{"formula": "Σ9 (771)/(-5-57)[1-10] asymmetric tilt grain boundary in diamond-cubic Si", "xc": "HSE06", "remark": "not checked against measurements; a lower structure may exist; may depend on the cell's size", "ideal work of separation [J m⁻²]": 2.80}
{"formula": "Σ51 (117)[1-10] symmetric tilt grain boundary in rock-salt TiN", "xc": "r²SCAN", "remark": "not checked against measurements", "ideal work of separation [J m⁻²]": 1.60}
{"formula": "the (101) twin boundary in MnP-type NiSi", "xc": "RPBE", "remark": "not checked against measurements; a lower structure may exist", "ideal work of separation [J m⁻²]": 2.78}
{"formula": "coincidence interface of Si-terminated NiSi2(111) with Ti-terminated TiN(111)", "case": "lattices matched 7:12 by surface cells, in-plane rotation 10.9°, TiN lattice strained to fit by -2.8% and -2.8%", "xc": "RPBE", "remark": "the same calculation in r2SCAN missed its lab check; an idealized interface; its electronic or magnetic state is unsure", "interfacial work of separation, each face keeping its own interfacial atoms [J m⁻²]": 2.96}
{"formula": "Σ5 (430)/(100)[001] asymmetric tilt grain boundary in bcc W", "xc": "PBEsol", "remark": "not checked against measurements", "ideal work of separation [J m⁻²]": 5.45}
{"formula": "hcp-Re symmetric tilt GB, GB plane (11-22), tilt axis [1-100]", "xc": "RPBE", "remark": "not checked against measurements", "ideal work of separation [J m⁻²]": 6.04}
{"formula": "bcc Mo(110)/O (35.6 atoms/nm²)/bcc Mo(110) interface", "case": "from bottom to top, no twist between close-packed directions", "xc": "r²SCAN", "remark": "this method missed its lab check; an idealized interface; the parted faces rebuild; a lower structure may exist", "W_sep,min [J m⁻²]": 0.89}
{"formula": "the Σ93 (825)[11-2] symmetric tilt grain boundary in fcc Rh", "xc": "PBEsol", "remark": "not checked against measurements", "ideal work of separation [J m⁻²]": 4.23}
{"formula": "coincidence interface of NiAl(110) with Al-terminated α-Al2O3(0001)", "case": "lattices matched 8:5 by surface cells, in-plane rotation 0°, Al2O3 lattice strained to fit by -1.8% and -3.7%", "xc": "RPBE", "remark": "the same calculation in r2SCAN missed its lab check; an idealized interface; the partner is strained, as a thick film wouldn't be; a lower structure may exist; the conductor's atoms have changed the termination; the work of separation splits a layer arbitrarily", "interfacial work of separation, each face keeping its own interfacial atoms [J m⁻²]": 2.14}
{"formula": "fcc Au Σ13(510)[001] STGB", "xc": "r²SCAN", "remark": "not checked against measurements", "ideal work of separation [J m⁻²]": 1.76}
{"formula": "Σ29 [001](730) STGB in FCC Al", "xc": "r²SCAN", "remark": "not checked against measurements", "ideal work of separation [J m⁻²]": 1.63}
{"formula": "the Σ55 (756)[11-2] symmetric tilt grain boundary in fcc Ir", "xc": "r²SCAN", "remark": "not checked against measurements", "ideal work of separation [J m⁻²]": 4.01}
{"formula": "Σ5 (430)/(100)[001] asymmetric tilt grain boundary in fluorite CoSi2", "xc": "RPBE", "remark": "not checked against measurements; may include another fault beside the boundary; a lower structure may exist", "ideal work of separation [J m⁻²]": 2.52}
{"formula": "(20-21) twin in TaN (WC prototype)", "xc": "RPBE", "remark": "not checked against measurements; a lower structure may exist", "ideal work of separation [J m⁻²]": 3.13}
{"formula": "the Si-terminated fluorite NiSi2(111) / 8 Cl atoms per nm² / Si-terminated fluorite NiSi2(111) junction", "case": "listed from the bottom up, close-packed rows parallel, the two leads aligned", "xc": "r²SCAN", "remark": "this method missed its lab check; an idealized interface; a small or negative work is unsure", "W_sep,min [J m⁻²]": 0.06}
{"formula": "Σ31 (651)[-111] symmetric tilt grain boundary in CsCl-type RuAl", "xc": "r²SCAN", "remark": "not checked against measurements", "ideal work of separation [J m⁻²]": 3.62}
{"formula": "(31-41) twin boundary in hcp Zr", "xc": "r²SCAN", "remark": "not checked against measurements; r2SCAN puts another bulk phase lower; a lower structure may exist; may depend on the cell's size; the boundary is a wide layer", "ideal work of separation [J m⁻²]": 3.10}
{"formula": "the Σ21 (4-21)[11-2] symmetric tilt grain boundary in rock-salt TiC", "xc": "r²SCAN", "remark": "not checked against measurements", "ideal work of separation [J m⁻²]": 3.45}
{"formula": "fcc Cu(111)/C (12 atoms/nm²)/fcc Cu(111) interface", "case": "bottom to top, close-packed rows parallel, leads twinned", "xc": "RPBE", "remark": "the same calculation in r2SCAN missed its lab check; an idealized interface; the parted faces rebuild; a lower structure may exist", "W_sep,min [J m⁻²]": 1.45}
{"formula": "the Σ17 (334)[1-10] symmetric tilt grain boundary in bcc Fe", "xc": "PBEsol", "remark": "not checked against measurements; the boundary has opposed moments; the cleaved cell has opposed moments", "ideal work of separation [J m⁻²]": 4.71}
{"formula": "Σ35 (513)[11-2] symmetric tilt grain boundary in rock-salt HfN", "xc": "PBEsol", "remark": "not checked against measurements", "ideal work of separation [J m⁻²]": 3.09}
{"formula": "(101)[010] symmetric tilt grain boundary in θ-CuAl2", "xc": "RPBE", "remark": "not checked against measurements; a lower structure may exist", "ideal work of separation [J m⁻²]": 1.80}
{"formula": "C54 TiSi2(001) / 2.6 O atoms per nm² / bcc Mo(110) junction", "case": "stack given bottom-up, 4 surface cells matched to 11, strains of up to 2%, close-packed rows twisted 13° from one crystal to the next, shortest axis a, longest axis c", "xc": "PBEsol", "remark": "the same calculation in r2SCAN missed its lab check; an idealized interface", "W_sep,min [J m⁻²]": 2.46}
{"formula": "the Σ43 (761)[-111] symmetric tilt grain boundary in bcc Ta", "xc": "r²SCAN", "remark": "not checked against measurements; may depend on the cell's size", "ideal work of separation [J m⁻²]": 4.45}
{"formula": "Σ17 (410)[001] symmetric tilt grain boundary in rutile TiO2", "xc": "r²SCAN", "remark": "not checked against measurements; may depend on the cell's size", "ideal work of separation [J m⁻²]": 0.89}
{"formula": "(-113) twin boundary of monoclinic HfO2", "xc": "r²SCAN", "remark": "not checked against measurements; may depend on the cell's size", "ideal work of separation [J m⁻²]": 2.01}
{"formula": "symmetric tilt grain boundary on the (332) plane about the [1-10] axis in WSi2 (C11b structure)", "xc": "PBEsol", "remark": "not checked against measurements", "ideal work of separation [J m⁻²]": 3.49}
{"formula": "Σ11 (332)[1-10] symmetric tilt grain boundary in CsCl-type NiAl", "xc": "PBEsol", "remark": "not checked against measurements", "ideal work of separation [J m⁻²]": 3.48}
{"formula": "Mo-terminated A15 Mo3Si(001) / 7 Cl atoms per nm² / Mo2Si-terminated A15 Mo3Si(001) junction", "case": "from bottom to top, no twist between close-packed directions", "xc": "PBEsol", "remark": "the same calculation in r2SCAN missed its lab check; an idealized interface; a lower structure may exist", "W_sep,min [J m⁻²]": 1.79}
{"formula": "beta-Sn twin boundary with twin plane (413)", "xc": "RPBE", "remark": "not checked against measurements; a lower structure may exist; the work of separation may be too high; may depend on the cell's size", "ideal work of separation [J m⁻²]": 0.49}
{"formula": "the (33-62)[1-100] symmetric tilt grain boundary in hcp Ru", "xc": "RPBE", "remark": "not checked against measurements", "ideal work of separation [J m⁻²]": 4.43}
{"formula": "Σ3 (111)[1-10] symmetric tilt grain boundary in CsCl-type RhAl", "xc": "r²SCAN", "remark": "not checked against measurements", "ideal work of separation [J m⁻²]": 3.26}